Crystal	Case	Functional	Remark	Result
Sn-doped polar orthorhombic HfO₂ (Pca2₁) with Sn on 18.8% of cation sites	unstressed, one Hf₂₆Sn₆O₆₄ special quasi-random structure, single-domain, long axis labelled 1, positive 3 along the polarization relative to the fluorite parent phase	DFT-PBEsol	not checked against measurements	elastic stiffness C11 262 GPa; elastic stiffness C22 372 GPa; elastic stiffness C33 356 GPa; elastic stiffness C23 112 GPa; elastic stiffness C13 54 GPa; elastic stiffness C12 105 GPa
Gd-substituted polar orthorhombic Hf₀.₅Zr₀.₅O₂ with Gd on 12.5% of cation sites and 3.12% of the O sites vacant to compensate it	unstressed, one Hf₁₄Zr₁₄Gd₄O₆₂ special quasi-random structure, single-domain, long axis labelled 1, positive 3 along the polarization relative to the fluorite parent phase	DFT-HSE06	not checked against measurements	elastic stiffness C11 307 GPa; elastic stiffness C22 379 GPa; elastic stiffness C33 382 GPa; elastic stiffness C23 130 GPa; elastic stiffness C13 100 GPa; elastic stiffness C12 131 GPa
wurtzite Al0.75Sc0.25N with O on 6.25% of the anion sites and compensating vacancies on 2.08% of the cation sites	(0001) film at +2% biaxial strain, one quasi-random Al35Sc12N45O3 cell, single domain	DFT (LDA)	not checked against measurements	elastic stiffness C11 294 GPa; elastic stiffness C12 134 GPa; elastic stiffness C13 124 GPa; elastic stiffness C33 180 GPa; elastic stiffness C44 110 GPa
wurtzite-type Al₀.₆₇Sc₀.₃₃N with boron substituted on 16.7% of the cation sites	(0001)-oriented film at -3% biaxial strain, single Al₂₄Sc₁₆B₈N₄₈ special quasirandom structure, monodomain	r2SCAN+rVV10	not checked against measurements	elastic stiffness C11 312 GPa; elastic stiffness C12 177 GPa; elastic stiffness C13 131 GPa; elastic stiffness C33 264 GPa; elastic stiffness C44 76 GPa
w-AlN with 12.5% O on the anion sublattice and 4.17% compensating vacancies on the cation sublattice	monodomain state, Al₄₆N₄₂O₆ cell at its equilibrium lattice parameters	DFT-HSE06	not checked against measurements	elastic stiffness C11 367 GPa; elastic stiffness C12 128 GPa; elastic stiffness C13 104 GPa; elastic stiffness C33 345 GPa; elastic stiffness C44 113 GPa
Y-substituted polar orthorhombic HfO₂ with Y on 12.5% of cation sites and 3.12% of the O sites vacant to compensate it	(001)-oriented film, ε = 0% (biaxial), one Hf₂₈Y₄O₆₂ special quasirandom structure, monodomain, x1 along the long cell axis, x3 along P referenced to fluorite	r2SCAN+rVV10	not checked against measurements	elastic stiffness C11 352 GPa; elastic stiffness C22 386 GPa; elastic stiffness C33 391 GPa; elastic stiffness C23 134 GPa; elastic stiffness C13 118 GPa; elastic stiffness C12 150 GPa
polar orthorhombic (Pca2_1) HfO₂, Si on 3.12% of cation sites, uncompensated O vacancies on 1.56% of O sites	unstressed, one Hf₃₁SiO₆₃ special quasi-random structure, single-domain, long axis labelled 1, positive 3 along the polarization relative to the fluorite parent phase	DFT-PBEsol	not checked against measurements	elastic stiffness C11 370 GPa; elastic stiffness C22 389 GPa; elastic stiffness C33 375 GPa; elastic stiffness C23 133 GPa; elastic stiffness C13 114 GPa; elastic stiffness C12 149 GPa
Sc-substituted polar orthorhombic HfO₂ with Sc on 6.25% of cation sites and 1.56% of the O sites vacant to compensate it	(001)-oriented film, ε = +3% (biaxial), one Hf₃₀Sc₂O₆₃ special quasirandom structure, monodomain, x1 along the long cell axis, x3 along P referenced to fluorite	DFT-r2SCAN	not checked against measurements	elastic stiffness C11 55 GPa; elastic stiffness C22 329 GPa; elastic stiffness C33 328 GPa; elastic stiffness C23 83 GPa; elastic stiffness C13 -2 GPa; elastic stiffness C12 -13 GPa
wurtzite-structure GaN containing 8.33 at.% magnesium and 8.33 at.% silicon relative to total cations	(0001)-oriented film at 0% biaxial strain, single Ga₄₀Mg₄Si₄N₄₈ special quasirandom structure, monodomain	DFT-PBEsol	not checked against measurements	elastic stiffness C11 332 GPa; elastic stiffness C12 125 GPa; elastic stiffness C13 93 GPa; elastic stiffness C33 359 GPa; elastic stiffness C44 88 GPa
wurtzite-type Al₀.₇₅Sc₀.₂₅N with indium substituted on 12.5% of the cation sites	stress-free, Al₃₀Sc₁₂In₆N₄₈ SQS supercell, one configuration, monodomain	DFT-PBEsol	not checked against measurements	elastic stiffness C11 289 GPa; elastic stiffness C12 138 GPa; elastic stiffness C13 122 GPa; elastic stiffness C33 227 GPa; elastic stiffness C44 86 GPa
wurtzite GaN with Mg on 8.33% of the cation sites and Zr on 8.33% of the cation sites	stress-free, one quasi-random Ga40Mg4Zr4N48 cell, single domain	DFT-HSE06	not checked against measurements	elastic stiffness C11 324 GPa; elastic stiffness C12 133 GPa; elastic stiffness C13 105 GPa; elastic stiffness C33 320 GPa; elastic stiffness C44 88 GPa
wurtzite-type AlN with lutetium substituted on 50% of the cation sites	stress-free, Al₂₄Lu₂₄N₄₈ SQS supercell, one configuration, monodomain	r2SCAN+rVV10	not checked against measurements	elastic stiffness C11 235 GPa; elastic stiffness C12 135 GPa; elastic stiffness C13 129 GPa; elastic stiffness C33 170 GPa; elastic stiffness C44 89 GPa
polar orthorhombic (Pca21) ZrO2 with Ge on 3.12% of the cation sites and uncompensated vacancies on 1.56% of the O sites	stress-free, one quasi-random Zr31GeO63 cell, single domain, axis 1 the long one and 3 along the polarization as counted from fluorite	r2SCAN+rVV10	not checked against measurements	elastic stiffness C11 354 GPa; elastic stiffness C22 357 GPa; elastic stiffness C33 348 GPa; elastic stiffness C23 113 GPa; elastic stiffness C13 98 GPa; elastic stiffness C12 132 GPa
polar orthorhombic (Pca21) Hf0.5Zr0.5O2 with In on 6.25% of the cation sites and Ta on 6.25% of the cation sites	stress-free, one quasi-random Hf14Zr14In2Ta2O64 cell, single domain, axis 1 the long one and 3 along the polarization as counted from fluorite	r2SCAN+rVV10	not checked against measurements	elastic stiffness C11 373 GPa; elastic stiffness C22 397 GPa; elastic stiffness C33 383 GPa; elastic stiffness C23 131 GPa; elastic stiffness C13 108 GPa; elastic stiffness C12 147 GPa
Nd-substituted polar orthorhombic ZrO₂ with Nd on 6.25% of cation sites and 1.56% of the O sites vacant to compensate it	(001)-oriented film, ε = +2% (biaxial), one Zr₃₀Nd₂O₆₃ special quasirandom structure, monodomain, x1 along the long cell axis, x3 along P referenced to fluorite	DFT-r2SCAN	not checked against measurements	elastic stiffness C11 184 GPa; elastic stiffness C22 328 GPa; elastic stiffness C33 325 GPa; elastic stiffness C23 100 GPa; elastic stiffness C13 54 GPa; elastic stiffness C12 50 GPa
polar orthorhombic (Pca21) HfO2 with N on 3.12% of the anion sites and compensating vacancies on 1.56% of the O sites	(111) film at 0% biaxial strain, Hf32O61N2 cell, single domain, axis 1 the long one and 3 along the polarization as counted from fluorite	DFT-PBEsol	not checked against measurements	elastic stiffness C11 388 GPa; elastic stiffness C22 391 GPa; elastic stiffness C33 396 GPa; elastic stiffness C23 133 GPa; elastic stiffness C13 120 GPa; elastic stiffness C12 152 GPa
La-substituted polar orthorhombic HfO₂ with La on 18.8% of cation sites and 4.69% of the O sites vacant to compensate it	unstressed, one Hf₂₆La₆O₆₁ special quasi-random structure, single-domain, long axis labelled 1, positive 3 along the polarization relative to the fluorite parent phase	DFT-HSE06	not checked against measurements; the polar phase is strongly distorted	elastic stiffness C11 307 GPa; elastic stiffness C22 342 GPa; elastic stiffness C33 341 GPa; elastic stiffness C23 122 GPa; elastic stiffness C13 100 GPa; elastic stiffness C12 110 GPa
Sn-doped polar orthorhombic HfO₂ (Pca2₁) with Sn on 6.25% of cation sites	(111)-oriented film, ε = -2% (biaxial), one Hf₃₀Sn₂O₆₄ special quasirandom structure, monodomain, x1 along the long cell axis, x3 along P referenced to fluorite	DFT (LDA)	not checked against measurements	elastic stiffness C11 465 GPa; elastic stiffness C22 429 GPa; elastic stiffness C33 400 GPa; elastic stiffness C23 149 GPa; elastic stiffness C13 152 GPa; elastic stiffness C12 200 GPa
GaN:As (wurtzite, 8.33% of anion sites substituted)	monodomain state, Ga₄₈N₄₄As₄ cell at its equilibrium lattice parameters	r2SCAN+rVV10	not checked against measurements	elastic stiffness C11 327 GPa; elastic stiffness C12 123 GPa; elastic stiffness C13 88 GPa; elastic stiffness C33 367 GPa; elastic stiffness C44 88 GPa
wurtzite-type AlN with scandium substituted on 33.3% of the cation sites	(0001)-oriented film at +3% biaxial strain, single Al₃₂Sc₁₆N₄₈ special quasirandom structure, monodomain	DFT-r2SCAN	not checked against measurements	elastic stiffness C11 286 GPa; elastic stiffness C12 130 GPa; elastic stiffness C13 127 GPa; elastic stiffness C33 144 GPa; elastic stiffness C44 125 GPa
Ca,O-codoped wurtzite AlN with 4.17% of the cation sites occupied by Ca and 4.17% of the anion sites by O	stress-free, Al₄₆Ca₂N₄₆O₂ SQS supercell, one configuration, monodomain	DFT-r2SCAN	not checked against measurements	elastic stiffness C11 378 GPa; elastic stiffness C12 137 GPa; elastic stiffness C13 108 GPa; elastic stiffness C33 348 GPa; elastic stiffness C44 114 GPa
In-substituted polar orthorhombic ZrO₂ with In on 6.25% of cation sites and 1.56% of the O sites vacant to compensate it	(001)-oriented film, ε = +2% (biaxial), one Zr₃₀In₂O₆₃ special quasirandom structure, monodomain, x1 along the long cell axis, x3 along P referenced to fluorite	DFT-r2SCAN	not checked against measurements	elastic stiffness C11 209 GPa; elastic stiffness C22 345 GPa; elastic stiffness C33 346 GPa; elastic stiffness C23 108 GPa; elastic stiffness C13 64 GPa; elastic stiffness C12 61 GPa
polar orthorhombic (Pca21) ZrO2 with In on 6.25% of the cation sites and compensating vacancies on 1.56% of the O sites	stress-free, one quasi-random Zr30In2O63 cell, single domain, axis 1 the long one and 3 along the polarization as counted from fluorite	DFT (LDA)	not checked against measurements	elastic stiffness C11 383 GPa; elastic stiffness C22 384 GPa; elastic stiffness C33 378 GPa; elastic stiffness C23 136 GPa; elastic stiffness C13 129 GPa; elastic stiffness C12 162 GPa
wurtzite Al0.75Sc0.25N with Lu on 4.17% of the cation sites	stress-free, one quasi-random Al34Sc12Lu2N48 cell, single domain	DFT-PBEsol	not checked against measurements	elastic stiffness C11 300 GPa; elastic stiffness C12 145 GPa; elastic stiffness C13 128 GPa; elastic stiffness C33 214 GPa; elastic stiffness C44 96 GPa